Computed values

According to G0W0@ωB97X-D3(BJ)//ωB97X-D3(BJ), gaseous C2F5Cl (name: chloropentafluoroethane) (remark: not checked against measurements) has an ionisation energy of occupied level 15, counted from the highest, degenerate levels grouped of 39.2 eV and an ionisation energy of occupied level 17, counted from the highest, degenerate levels grouped of 41.0 eV.